Simulation summary

second transition state in the aqueous oxidation of the Si-Si bond of Si(SiH3)(OH)2-SiH3 (a cluster model of silicon) by H2O2 with H3O⁺, 3 further explicit waters, etchant at 1 mol/L, its parts already together, multistep oxidation; at this point: Si-O forms, Si-Si breaks, O-O breaks and 3 H transfers
functional: ωB97M-V/SMD//B3LYP-D4
Si(central)–Si(leaving) Wiberg index: 0.71
IAO-derived charge of the silicon center: 1.17 e
q_IAO(leaving Si): 0.28 e

gas-phase dissociative ionization e⁻ + dmp → (CH3)2NCH2CHCH2 + H⁺ + 2 e⁻, parent molecule: 3-dimethylaminopropyl radical
functional: B2GP-PLYP-D3(BJ)//ωB97X-D3(BJ)
remark: not checked against measurements
thermodynamic energy threshold E_thr at 0 K: 14.95 eV

clean (110) surface of molybdenum, MoO2Cl2 adsorbed on a full inhibitor layer of butylphosphonic acid (bound by BuPO3H2 → PC4H10O3* + ½ H2; 5.9 per nm²), slab cell with a surface area of 1.54 nm²
functional: transition-state theory on optB88-vdW//r²SCAN+rVV10
remark: not checked against measurements; the adsorbed precursor is ionized, so this holds only at about one per cell; with estimated vibrations
activation energy of non-dissociative desorption at 400 °C (Arrhenius): 0.65 eV
250 °C rate constant for desorption as the intact molecule, as log10(k/s⁻¹): 10.2
400 °C rate constant for desorption as the intact molecule, as log10(k/s⁻¹): 11.6
550 °C rate constant for desorption as the intact molecule, as log10(k/s⁻¹): 12.5

isolated neutral Sr–Re atom pair, lowest state found, E(AB) − E(A) − E(B)
functional: scalar-relativistic r²SCAN
remark: not checked against measurements; lacks spin-orbit coupling, which matters here
interaction potential at an internuclear distance of 1.1 Å: 142.9 eV
interaction potential at an internuclear distance of 1.2 Å: 90.80 eV
interaction potential at an internuclear distance of 1.3 Å: 58.13 eV
interaction potential at an internuclear distance of 1.4 Å: 36.85 eV
interaction potential at an internuclear distance of 1.5 Å: 23.04 eV
interaction potential at an internuclear distance of 1.6 Å: 14.24 eV

R3m InGaZnO4 with Nb substituted for 6.25% of the Ga atoms (7.7×10²⁰ cm⁻³), crystal with separate Ga and Zn layers, neutral dopants in a periodic supercell, undoped r2SCAN lattice parameters, Cs site symmetry, without SOC
functional: DFT (r2SCAN)
remark: not checked against measurements; another form is close in energy, and other methods may prefer it
mean energy of the lowest majority-spin Nb d level in the conduction band (above the valence band edge): 2.75 eV
bottom of the lowest majority-spin Nb d level in the conduction band (above the valence band edge): 2.75 eV
top of the lowest majority-spin Nb d level in the conduction band (above the valence band edge): 2.76 eV
occupation of the lowest conduction-band Nb d level in the majority spin channel: 89 %
share on Nb of the lowest majority-spin Nb d level in the conduction band: 75 %

elementary step Al(CH3)2* + IrCl(CO)3* → Al(CH3)2Cl* + Ir(CO)3* on Al/Ir-terminated IrAl(110)
functional: rev-vdW-DF2
stretched Ir-Cl bond length in the TS geometry (bond breaking): 2.90 Å
Al–Cl distance in the transition state, forming bond: 2.53 Å
ν_imag of the transition state (magnitude, slab frozen): 42 cm^-1
q_Bader(ads) at the TS: -0.84 e
ΔE_ZPE‡ for the forward reaction: -0.05 eV

BPSG dielectric containing three boron and two phosphorus atoms per 14 silicon atoms (represented by Si28B6P4O75), reaction P-O + NH3 → P-NH2 + H-O of one molecule with one P-O bond, for one reaction site picked to give a low-energy transition state, where O joining 1 B and 1 P at 110° is displaced from P bonded to 4 O, breaking a 1.56 Å bond
functional: rev-vdW-DF2 on r²SCAN+rVV10 geometries
remark: barely checked against measurements; the glass is a bond-switching model; other bonds change too; probably about 0.2 eV too low, to judge by coupled cluster on molecules; the highest of 2 saddles
energy barrier relative to the most stable pre-reaction complex at the bond: 1.26 eV

SiHBr(a) → SiBr(a) + H(a) on the Si-terminated (110) face of Mo3Si
functional: RPBE//rev-vdW-DF2
remark: the top lies below the separated reactants or products
Ea from the adsorbed reactant: 0.18 eV